Calculated properties

PrZnSn (P63/mmc) by r2SCAN meta-GGA => energy of formation -0.7 eV/atom
orthorhombic Ba₄Au₃Al (Pmm2) by r2SCAN meta-GGA => mean Bader charge (Ba) 1.15 e, mean Bader charge (Au) -1.46 e, mean Bader charge (Al) -0.21 e